Calculated properties

formula, symmetry, case, functional, remark, result, measured
Sn₆InNi₄, "I-42m, No. 121", "(001) face, t_film = 9.4 Å", DFT-r2SCAN, -, γ_surf 0.52 J m-2, -
Hg4Se3S, Cm, -, MACE-MPA-0 (machine-learned potential), -, isotropic shear modulus μ (Hill approximation) 12.40 GPa; Hill Young's modulus E_H 33.80 GPa; highest zone-center phonon frequency of the computed cell 214.8 cm^-1; ΔE_mix vs. P63mc HgSe and P63mc HgS 2.109 meV atom⁻¹; Voigt-Reuss-Hill Poisson ratio ν_VRH 0.363; longitudinal sound velocity v_l (polycrystalline) 2.793 km/s, -
SnTl₂HgI₄, "C2/m, No. 12", "(010) face, t_film = 11.6 Å", DFT-r2SCAN, -, VBM depth below vacuum 5.49 eV, -
PdSeS, "P3m1, No. 156", "two-dimensional crystal, 1 ML", HSE06+D3(BJ), -, computed bandgap 1.38 eV, bulk PdSeS (PdS2 type): band gap = 0.65 eV
RhCs₄O₄, "I4/m, No. 87", -, DFT-r2SCAN, not the ground state; doubtful, electron effective mass m* 2.94 m₀, -
CoMn₂V₃, "P4/mmm, No. 123", "(110) face, t_film = 4.0 Å", DFT-r2SCAN, doubtful, work function Φ 4.49 eV, -
LaGa2Ge2, P-3m1, -, DFT (LDA), doubtful: it includes the strain energy of another functional's geometry, formation energy per atom -0.42 eV/atom, -
SrZnRhSn2, P4/nmm, -, MACE-MPA-0 (machine-learned potential), without LO-TO splitting, highest optical phonon frequency at Γ 179 cm^-1, -
Mg6SSe5, P31m, -, PBEsol+D3(BJ), -, hole effective mass m_h* harmonically averaged over directions 0.560 m₀, -
Nb₅Se₄, "I4/m, No. 87", "(110) face, t_film = 13.9 Å", r²SCAN+SOC, doubtful: it includes the strain energy of another functional's geometry, γ_surf 0.61 J m-2, -
TlBr₂I, "P6₃/mmc, No. 194", "tellurium-for-iodine substitution (TeI), 1-in-8 replacement", DFT-r2SCAN, -, computed largest energy gap near the Fermi level 0.976 eV; computed HOMO-LUMO energy gap ΔE_HL 0.000 eV, -
brownmillerite Al₂Ca₂O₅, -, "selenium-for-aluminum substitution (SeAl) (4-fold site), 1-in-8 replacement", DFT-r2SCAN, doubtful, computed largest energy gap near the Fermi level 1.548 eV, -
In₃PAs₂, "Imm2, No. 44", "(100) face, t_film = 8.5 Å", DFT (LDA), -, VBM depth below vacuum 5.12 eV, -
Cu₅Co₃, "R-3m, No. 166", "(11-20) face, t_film = 3.7 Å", DFT-PBEsol, -, work function Φ 4.54 eV, -
Pd₅Ag₃Pt₂Nb₂, "Cm, No. 8", -, SCAN+rVV10, -, computed bandgap 0.00 eV, -
ZrOTe, "P4/nmm, No. 129", "two-dimensional crystal, 1 ML", mTASK, -, computed E_g^dir 1.622 eV, -